Computed values

- ZrNi₂Te₃ [P2₁/m]: PBEsol+DMFT largest screened d-shell local moment in the paramagnetic phase 0.220 μ_B, max. d-shell μ_inst 1.012 μ_B, quasiparticle mass enhancement 1.404
- FePd₃ [P6₃/mmc], Cu_{Fe} defect, substitution level 1/6: PBEsol+DMFT largest screened d-shell local moment in the paramagnetic phase 3.028 μ_B, max. d-shell μ_inst 3.128 μ_B
- Sr₃Cu₂Fe₂As₄ [P-3m1], V_{Sr} (q = 0) defect (next to 6 As, 3 Cu and 3 Fe), supercell of 33 atoms: PBEsol+DMFT largest screened d-shell local moment in the paramagnetic phase 2.584 μ_B, max. d-shell μ_inst 2.803 μ_B
- MnC₆N₆H₈O₂ [C2/m]: PBEsol+DMFT largest screened d-shell local moment in the paramagnetic phase 4.790 μ_B, max. d-shell μ_inst 4.812 μ_B
- Mn2CoGe [F-43m], Mg substituting for Ge, 1 in 8: PBEsol+DMFT largest screened d-shell local moment in the paramagnetic phase 3.333 μ_B, max. d-shell μ_inst 3.535 μ_B
- inverse Heusler Fe₂CoGe, Mg_{Co} defect, substitution level 1/8: PBEsol+DMFT largest screened d-shell local moment in the paramagnetic phase 2.459 μ_B, max. d-shell μ_inst 2.683 μ_B
- Cs₂Ni₃S₄ [Fmmm]: PBEsol+DMFT largest screened d-shell local moment in the paramagnetic phase 0.024 μ_B, max. d-shell μ_inst 0.958 μ_B
- trivanadium tetrasulfide [P6₃/m], O_{S} defect (6-fold site), substitution level 1/16: PBEsol+DMFT largest screened d-shell local moment in the paramagnetic phase 0.635 μ_B, max. d-shell μ_inst 1.946 μ_B
- BaFeP [P4/nmm], (100) surface, 5.7 Å film: PBEsol+DMFT largest screened d-shell local moment in the paramagnetic phase 1.741 μ_B, max. d-shell μ_inst 2.252 μ_B, quasiparticle mass enhancement 3.349
- RuIr₂Co₂, thin (0001)-oriented layer, ~10 Å thick, indexed on the ordered crystal's axes, outermost Ir replaced by Cu: PBEsol+DMFT largest screened d-shell local moment in the paramagnetic phase 0.688 μ_B, max. d-shell μ_inst 1.601 μ_B, quasiparticle mass enhancement 1.863
- Fe₅GaSn₂ [Cmmm]: PBEsol+DMFT largest screened d-shell local moment in the paramagnetic phase 2.162 μ_B, max. d-shell μ_inst 2.489 μ_B
- W₂Rh₃Co₃ [P-6m2], V_{W} (q = 0) defect (site 1 of 2), supercell of 24 atoms: PBEsol+DMFT largest screened d-shell local moment in the paramagnetic phase 0.455 μ_B, max. d-shell μ_inst 1.558 μ_B
- Hf3TiAl8 [R3m], Zr substituting for Hf (next to 12 Al, 1 Hf and 3 Ti), 1 in 12: PBEsol+DMFT largest screened d-shell local moment in the paramagnetic phase 0.157 μ_B, max. d-shell μ_inst 1.634 μ_B
- Heusler Co₂FeSi: PBEsol+DMFT largest screened d-shell local moment in the paramagnetic phase 2.516 μ_B, max. d-shell μ_inst 2.722 μ_B
- Ti8C4O3 [C2/m]: PBEsol+DMFT largest screened d-shell local moment in the paramagnetic phase 0.096 μ_B, max. d-shell μ_inst 1.532 μ_B
- ZnFePO5 [P-1]: PBEsol+DMFT largest screened d-shell local moment in the paramagnetic phase 4.707 μ_B, max. d-shell μ_inst 4.734 μ_B
- Ru₂NiCu [P4/mmm], Li_{Cu} defect, substitution level 1/9: PBEsol+DMFT largest screened d-shell local moment in the paramagnetic phase 0.283 μ_B, max. d-shell μ_inst 1.594 μ_B
- W4Mo4CoNi [P1]: PBEsol+DMFT largest screened d-shell local moment in the paramagnetic phase 0.954 μ_B, max. d-shell μ_inst 1.738 μ_B, quasiparticle mass enhancement 1.597
- VSnS3Se [Ima2]: PBEsol+DMFT largest screened d-shell local moment in the paramagnetic phase 0.977 μ_B, max. d-shell μ_inst 1.946 μ_B, quasiparticle mass enhancement 1.934
- (110) MgNiN surface [P4/mmm], d_slab = 6.6 Å: PBEsol+DMFT largest screened d-shell local moment in the paramagnetic phase 0.250 μ_B, max. d-shell μ_inst 1.053 μ_B, quasiparticle mass enhancement 1.699
- (010) PtNi₂ surface [C2/m], d_slab = 3.7 Å: PBEsol+DMFT largest screened d-shell local moment in the paramagnetic phase 0.866 μ_B, max. d-shell μ_inst 1.061 μ_B, quasiparticle mass enhancement 3.939
- CrPt5P [P4/mmm], Co substituting for Cr, 1 in 4: PBEsol+DMFT largest screened d-shell local moment in the paramagnetic phase 3.717 μ_B, max. d-shell μ_inst 3.917 μ_B
- Y₂FeGa₆, thin (111)-oriented layer, ~15 Å thick, indexed on the ordered crystal's axes, outermost Ga replaced by Al: PBEsol+DMFT largest screened d-shell local moment in the paramagnetic phase 1.299 μ_B, max. d-shell μ_inst 2.019 μ_B, quasiparticle mass enhancement 2.240
- Nb₂RhCo [P4/mmm]: PBEsol+DMFT largest screened d-shell local moment in the paramagnetic phase 0.273 μ_B, max. d-shell μ_inst 1.736 μ_B